Simulation summary

## hydroxylated hexagonal La2O3(0001), with 10.0 OH per nm², O atom (in C7H12NOZr; bonded to H and Zr; accepting 2 H bonds from O) of the adsorbed product of the step O-Zr(C5H5)(NMe2)2* + H2O → O-Zr(C5H5)(NMe2)(OH)* + HNMe2 (earlier: ZrCp(NMe2)3 binds at O-H and loses NMe2 as HNMe2), coverage 0.83 per nm²
HSE06 ΔSCF on r2SCAN+rVV10 geometries results
remark: its lab check passed, but had no case like this; one of several forms of this termination; the surface is metastable, as it has a lower form; the product may have lower forms; a little less sure, as it converged slowly
core-level O 1s binding energy (from the vacuum level of the adsorbate-free surface, calibrated to one measured line): 534.50 eV

## clean Ir(111) surface, band of the symmetric Ru-O stretch of O bonded to Ir and Ru (one mode per cell) at the reacting site after the step RuO4 → RuO3* + O*, 1.0 nm² supercell
r2SCAN+rVV10 results
remark: the product may have lower forms
mean length of the stretching bonds: 1.811 Å
Cartesian force constant between the bond's two atoms (along the bond): 21.1 eV/Å²

## non-crystalline Ga-Zn oxide of metal composition Ga:Zn = 5:1, O atom (bonded to 2 Ga; 3.97 Å from the defect) at an O vacancy (charge 0; the missing O was bonded to 3 Ga; nearest metals Ga at 1.5 Å, Ga at 1.6 Å, Ga at 2.8 Å, Ga at 3.1 Å and Ga at 3.7 Å)
LAK on r2SCAN geometries results
remark: such values missed their lab check; a learned potential made the glass
quadrupole coupling C_Q of ¹⁷O: 5.34 MHz

## TaN(10-11) surface reaction Ta(CH₃O)₅(NH₂)* → Ta(CH₃O)₅(NH)* + H* (ε phase, N-terminated slab)
RPBE//rev-vdW-DF2 results
remark: this method puts whole depositions too far uphill
reaction energy (each species adsorbed separately): -1.78 eV

## hydroxylated anatase TiO₂(001) at a terminal OH coverage of 4.7 nm⁻², Ti atom (in C11H19O2Ti; bonded to 2 O and 5 C, and to O of the surface) of the adsorbed product of the step O-Ti(C5Me5)(OMe)2* + H2O → O-Ti(C5Me5)(OH)(OMe)* + MeOH (earlier: Ti(C5Me5)(OMe)3 binds at O-H and loses OMe as MeOH), surface coverage 0.78 nm⁻²
HSE06 ΔSCF on r2SCAN+rVV10 geometries results
remark: its lab check passed, but had no case like this; the real surface's full reconstruction is left out; the product may have lower forms; less sure for a transition metal in a compound
core-level Ti 2p3/2 binding-energy shift (relative to the substrate's own line): -1.38 eV

## reaction Rh(hfac)(CO)2* + O* → Rh(CF3C(O)CC(CF3)O)(CO)2* + OH* on Rh(100), hfac: hexafluoroacetylacetonate
r2SCAN+rVV10//rev-vdW-DF2 results
remark: the same calculation in rev-vdW-DF2 missed its lab check; the barrier may be too low, as DFT didn't follow the whole path
activation barrier from the separately adsorbed reactants: 1.28 eV

## a free-standing (100) film of 6 cation layers cut from α-PbO2-type (Pbcn) GeO2, indexed on a 4.3 × 5.3 × 4.8 Å cell, with 1 HF taken up on each face per 25 Å² cell
r2SCAN+rVV10 results
remark: not checked against measurements
effective coordination number in cation layer 1 (counted from the surface, mean of both faces): 5.2
effective coordination number in cation layer 2 (counted from the surface, mean of both faces): 5.9
effective coordination number in cation layer 3 (counted from the surface, mean of both faces): 6.0

## reaction Ru(C2H5)Cp(CO)2* + O* → Ru(C2H5)Cp(CO)* + CO2* on Ru(0001) precovered with 7.5 O per nm², 1.59 nm² surface supercell
harmonic transition-state theory on optB88-vdW//rev-vdW-DF2 results
remark: the same calculation in rev-vdW-DF2 missed its lab check on clean surfaces' barriers; an adsorbed state may be short-lived; the barrier may be far too high, as the path may not begin at the reactant's lowest pose; the barrier may be too low, as DFT didn't follow the whole path; may be too fast, as any rise to the separated fragments isn't counted
log10 of the forward rate constant in s⁻¹ (200 °C, per site at unit coverages): -7.2
log10 of the forward rate constant in s⁻¹ (300 °C, per site at unit coverages): -3.7
log10 of the forward rate constant in s⁻¹ (400 °C, per site at unit coverages): -1.2